DFT-r2SCAN run on LiMo2BO8 (Pc) finished: volumetric mass density = 3.93 g/cm3, E_compound − E_competing phases = 36 meV per atom, cohesive energy = 5.69 eV atom⁻¹
DFT-PBE run on lanthanum manganese boride LaMn4B4 (P42/n) finished: volumetric mass density = 6.60 g/cm3, E_compound − E_competing phases = 49 meV per atom, cohesive energy = 5.37 eV atom⁻¹, density of states at the Fermi energy = 0.55 per eV per atom
DFT-r2SCAN run on GaTeI (P3m1) finished: volumetric mass density = 4.92 g/cm3, E_compound − E_competing phases = 21 meV per atom, cohesive energy = 2.62 eV atom⁻¹ [expt.: GaTeI (phase not stated): density 4.75 g/cm³]
r2SCAN+U+rVV10 run on lutetium chromium fluoride LuCrF5 (P-1) finished: volumetric mass density = 4.99 g/cm3, E_compound − E_competing phases = 116 meV per atom
DFT-PBE run on hexagonal pentatantalum trisilicide (P63/mcm) finished: volumetric mass density = 12.71 g/cm3, E_compound − E_competing phases = 110 meV per atom, cohesive energy = 7.30 eV atom⁻¹, density of states at the Fermi energy = 0.72 per eV per atom [expt.: density 13060 kg/m³ (hexagonal)]
DFT-PBE run on Cs2MoO2Cl4 (Imm2) finished: volumetric mass density = 3.19 g/cm3, E_compound − E_competing phases = -24 meV per atom, cohesive energy = 3.94 eV atom⁻¹
r2SCAN+rVV10 run on holmium oxyhydroxide (P63mc) finished: volumetric mass density = 7.91 g/cm3, E_compound − E_competing phases = 178 meV per atom
DFT-PBE run on Na4CoO4 (P-1) finished: volumetric mass density = 2.81 g/cm3, E_compound − E_competing phases = -53 meV per atom, cohesive energy = 3.74 eV atom⁻¹ [expt.: density 2.87 g/cm³ (triclinic, directly measured, not X-ray density)]
DFT-PBE run on lanthanum scandium tantalum nitride La2Sc3Ta4N11 (C2/m), nonmagnetic calculation finished: volumetric mass density = 8.72 g/cm3, cohesive energy = 7.02 eV atom⁻¹, density of states at the Fermi energy = 0.14 per eV per atom
DFT-r2SCAN run on NbNiPt intermetallic (Ama2), nonmagnetic calculation finished: volumetric mass density = 13.09 g/cm3, cohesive energy = 6.10 eV atom⁻¹, density of states at the Fermi energy = 0.49 per eV per atom
r2SCAN+rVV10 run on NbI4 (Cc) finished: volumetric mass density = 5.57 g/cm3, E_compound − E_competing phases = 43 meV per atom, cohesive energy = 3.05 eV atom⁻¹ [expt.: NbI4 (Cmc21): density 5.6 g/cm³]
DFT-r2SCAN run on B2 ScCo finished: volumetric mass density = 5.58 g/cm3, E_compound − E_competing phases = -78 meV per atom, cohesive energy = 4.67 eV atom⁻¹, density of states at the Fermi energy = 0.29 per eV per atom
DFT-PBE run on MgAg2Sn intermetallic (Pmma) finished: volumetric mass density = 7.42 g/cm3, E_compound − E_competing phases = 23 meV per atom, cohesive energy = 2.55 eV atom⁻¹, density of states at the Fermi energy = 0.26 per eV per atom
DFT-r2SCAN run on yttrium orthoaluminate perovskite finished: volumetric mass density = 5.35 g/cm3, E_compound − E_competing phases = -2 meV per atom, cohesive energy = 6.89 eV atom⁻¹ [expt.: density 5.35 g/cm³ (orthorhombic perovskite)]
DFT-r2SCAN run on LuFe6Ga6 intermetallic (Immm) finished: volumetric mass density = 8.46 g/cm3, E_compound − E_competing phases = -21 meV per atom, cohesive energy = 4.07 eV atom⁻¹, density of states at the Fermi energy = 0.39 per eV per atom
r2SCAN+rVV10 run on lithium magnesium indium selenide LiMg2InSe4 (Pmn21) finished: volumetric mass density = 3.88 g/cm3, E_compound − E_competing phases = 13 meV per atom, cohesive energy = 3.58 eV atom⁻¹
r2SCAN+rVV10 run on lead platinum selenide PbPtSe (Pca21) finished: volumetric mass density = 12.20 g/cm3, E_compound − E_competing phases = 11 meV per atom, cohesive energy = 4.42 eV atom⁻¹, density of states at the Fermi energy = 0.10 per eV per atom
DFT-r2SCAN run on matlockite-type SrClF (P4/nmm) finished: volumetric mass density = 3.98 g/cm3, E_compound − E_competing phases = -62 meV per atom
DFT-r2SCAN run on PdAuSn3Bi3 intermetallic (R3m) finished: volumetric mass density = 9.64 g/cm3, E_compound − E_competing phases = 64 meV per atom, cohesive energy = 3.12 eV atom⁻¹, density of states at the Fermi energy = 0.41 per eV per atom
DFT-r2SCAN run on potassium barium tin iodide K2BaSnI6 (R3) finished: volumetric mass density = 3.67 g/cm3, E_compound − E_competing phases = 29 meV per atom, cohesive energy = 2.90 eV atom⁻¹
r2SCAN+U run on Cs4NiO2Br3 (C2/m) finished: volumetric mass density = 3.60 g/cm3, E_compound − E_competing phases = 48 meV per atom
r2SCAN+rVV10 run on GaTeCl (Pnnm) finished: volumetric mass density = 4.49 g/cm3, E_compound − E_competing phases = -54 meV per atom, cohesive energy = 3.16 eV atom⁻¹ [expt.: GaTeCl (phase not stated): density 4.17 g/cm³]
DFT-r2SCAN run on CaMn3O6 (R3) finished: volumetric mass density = 4.69 g/cm3, E_compound − E_competing phases = 50 meV per atom, cohesive energy = 5.20 eV atom⁻¹
r2SCAN+rVV10 run on Hg3O2Cl2 (I213) finished: volumetric mass density = 7.35 g/cm3, E_compound − E_competing phases = 111 meV per atom, cohesive energy = 2.04 eV atom⁻¹ [expt.: Hg3O2Cl2 (monoclinic, P21/c): density 8.53 g/cm³ (black form)]